First-principles data

crystal, space group, theory, result
Mg2Ru5GaP2, P4/mbm, r²SCAN, plasma frequency 3.88 eV; rms Fermi velocity 3.96 ×10⁵ m/s; resistivity times mean free path 14.7 ×10⁻¹⁶ Ω m²; lowest plasma frequency 3.11 eV; highest plasma frequency 5.08 eV; resistivity times mean free path along best axis 8.51 ×10⁻¹⁶ Ω m²
Bi1 Hf1, Cmcm, r²SCAN, "electrons per atom (filled shells, Hf 5d) 3.1; band centre from the Fermi level (filled shells, Hf 5d) -1.86 eV; electrons per atom (filled shells, Bi 6s) 1.6; band centre from the Fermi level (filled shells, Bi 6s) -11.29 eV; electrons per atom (filled shells, Bi 6p) 3.5; band centre from the Fermi level (filled shells, Bi 6p) -3.07 eV"
Cu1 La2 Zn1, Fm-3m, r²SCAN, permittivity at 633 nm (ε1) -2.1; permittivity at 633 nm (ε2) 19
C21H13CdNO4, P-1, r2SCAN+rVV10, nearest neighbours (H–C) 1.08 Å; nearest neighbours (C–O) 1.26 Å; nearest neighbours (N–C) 1.32 Å; nearest neighbours (C–C) 1.37 Å; nearest neighbours (N–Cd) 2.28 Å
2H-MoSe2, P63/mmc, r2SCAN+rVV10, distance to the next valence band 0.32 eV
Au2 P2 S6, C2/m, r2SCAN+rVV10, reflectance (450 nm) 20 %; reflectance (550 nm) 22 %; reflectance (633 nm) 22 %; reflectance (650 nm) 23 %
Ca2 Ir1 N1 Pt1, P4/mmm, r²SCAN, interband ε2 (0.5 eV) 54; interband ε2 (0.75 eV) 45; interband ε2 (1 eV) 38; interband ε2 (1.25 eV) 31; interband ε2 (1.5 eV) 20; interband ε2 (2 eV) 12
C6H8FNO2, P212121, r2SCAN+rVV10, "electrons per atom (filled shells, C 2p) 2.6; band centre from the valence band top (filled shells, C 2p) -5.34 eV; electrons per atom (filled shells, H 1s) 0.7; band centre from the valence band top (filled shells, H 1s) -5.73 eV; electrons per atom (filled shells, O 2p) 4.5; band centre from the valence band top (filled shells, O 2p) -3.61 eV"